Computed values

With r2SCAN+D3(BJ), we obtain for SnTi2Se6 [P-31m] an enthalpy of formation of -0.95 eV/atom.
Calculations on TiRuPtAl [P4mm] with HSE yield a calculated band gap E_g of 0.00 eV.
With HSE, we obtain for a (010)-oriented surface of KSnH [P2_1/m] (6.9 Å thick) a γ_surf of 0.27 J/m^2.
Calculations on RhPt3Zn4 [P4/mmm] with r2SCAN+SOC yield a density of states within about 0.4 eV of the Fermi energy of 0.233 states/eV per atom.
With PET-OMat-S (machine-learned potential), we obtain for a (110)-oriented surface of Mn2Fe2PdNi3 [P4/mmm] (7.5 Å thick) a γ_surf of 1.94 J/m^2.
Calculations on Lu6AsS4 [Cmcm] with r²SCAN yield a density of states within about 0.4 eV of the Fermi energy of 0.473 states/eV per atom.
Calculations on a (0001)-oriented surface of Mg2RuIn [P6_3/mmc] (12.5 Å thick) with rev-vdW-DF2 yield an electron work function of 3.49 eV.
Calculations on an atomically thin sheet of Cu2TiTe3 [P2_1/m] (2L) with r2SCAN+D3(BJ) yield an electron work function of 4.48 eV.
Calculations on a P dopant on a C site (P(C)) (site 1 of 2) in TaNb2C3 [C2/m] (site fraction 1/18) with r²SCAN yield a substitution energy of 1.68 eV.
With HSE, we obtain for a C dopant on an O site (C(O)) (site 3 of 4) in orthorhombic CaGe2O5 (site fraction 1/20) a calculated maximum bandgap in the neighbourhood of the Fermi energy of 2.010 eV and a calculated gap between the highest occupied and lowest unoccupied levels of 2.010 eV.
With GGA-PBEsol, we obtain for La3Rh2InGa2 [Amm2] a mass density of 7.815 g cm⁻³, a ⟨d_NN⟩ of 2.789 angstrom, an a of 4.039 angstrom, a lattice constant b of 13.20 angstrom, a c of 6.991 angstrom and an average distance d_avg from In to the 10 nearest atoms of 3.240 angstrom.
Calculations on In7N3P3As [Cm] with r²SCAN yield a density of states within about 0.4 eV of the Fermi energy of 0.038 states/eV per atom.
Calculations on Ta2WMo8 [C2/m] with MACE-MPA-0 (machine-learned potential) yield an average volume per atom of 16.2 Å^3/atom.
With HSE03, we obtain for η-carbide Nb3Cr3C (remark: doubtful: the average over energy may be far from the value at the Fermi level itself, and can even change the other way) a density of states within about 0.4 eV of the Fermi energy of 0.434 states/eV per atom.
Calculations on a neutral N vacancy in Li4ZnN2 [R-3m] (28-atom cell, from the pure elements) with r²SCAN yield an E_form of 2.53 eV.
Calculations on Ta2Pt2SiGe [Pmn21] with GGA-PBEsol yield an enthalpy of formation of -0.62 eV/atom.
With r²SCAN, we obtain for Pd substituting for Al in Fe3Al [Fm-3m] (1 in 8) (remark: doubtful) a substitution energy of 0.75 eV.
With mBJ, we obtain for ordered Cs0.5K0.5MgAs [P4mm] an electron effective mass of 0.25 m0.
Calculations on a (111)-oriented surface of niobium metal [Fd-3m] (6.6 Å thick) with vdW-DF2 (remark: doubtful: it includes the strain energy of another functional's geometry) yield a γ_surf of 2.03 J/m^2. As measured, Nb (Im-3m) has a mean surface energy of 2.1 J/m² (high temperature, near melting point).
With HISS, we obtain for a film with its surfaces parallel to the (010) planes of Pd6AuZn2 (thickness ≈ 11 Å, indexed as {001} in the underlying tetragonal cell, Pt substituted for the outermost Pd) an electron work function of 5.69 eV.
With HSE, we obtain for LaYRh2Ge4 [C2/m] a density of states within about 0.4 eV of the Fermi energy of 0.305 states/eV per atom.
With HSE, we obtain for a (001)-oriented surface of Cs2CaF4 [I4/mmm] (22.1 Å thick) an electron affinity χ of 0.42 eV.
With DFT-LDA, we obtain for the (001) surface of Cd3O2Cl2 [P21/c] (8.9 Å film) (remark: doubtful: it includes the strain energy of another functional's geometry) a γ_surf of 0.81 J/m^2.
With GGA-PBEsol, we obtain for the (110) surface of ScAuAg [I4mm] (9.9 Å film) a density of states within about 0.2 eV of the Fermi energy of 0.580 states/eV per atom.
Calculations on AuCu5Sn5Bi [P1] with r²SCAN yield an a of 4.212 angstrom, a lattice constant b of 5.137 angstrom and a c of 11.19 angstrom.
Calculations on a (101)-oriented surface of Ba3Ni2O6 [I4/mmm] (7.6 Å thick) with HSE yield a maximum site-projected spin moment of 1.905 Bohr magnetons.
With GGA-PBEsol, we obtain for a (101)-oriented surface of Sm2Ti2O5S2 [I4/mmm] (7.5 Å thick) a density of states within about 0.2 eV of the Fermi energy of 1.339 states/eV per atom, a degree of spin polarisation around E_F of 99.86 % and a maximum site-projected spin moment of 5.108 Bohr magnetons.
Calculations on a (100)-oriented surface of Ba8Ca [I4/mmm] (19.1 Å thick) with r²SCAN yield a density of states within about 0.2 eV of the Fermi energy of 1.734 states/eV per atom.
With GGA-PBEsol, we obtain for a (100)-oriented surface of ScZrIn [I4mm] (8.2 Å thick) an electron work function of 3.16 eV.
With r2SCAN+D3(BJ), we obtain for a Li dopant on a Sb site (Li(Sb)) (site 2 of 3) in SbTe [P-3m1] (16.7% Li substitution) an a of 4.221 angstrom, a c of 23.46 angstrom, an average bond length at the dopant site (6 nearest neighbors) of 2.922 angstrom and a relative change in mean atomic volume of -6.390 %.
With GGA-PBEsol, we obtain for a film with its surfaces parallel to the (101) planes of Sc2O (around 12 angstroms thick, outermost scandium swapped out for lanthanum) a ⟨d_NN⟩ of 2.176 angstrom, a thickness between the outermost atoms of 11.60 angstrom and a nearest-neighbour separation between a substitutional atom and the host film of 2.368 angstrom.
Calculations on Li2AgAsS4 [I-42m] with r²SCAN yield an electron effective mass of 0.62 m0.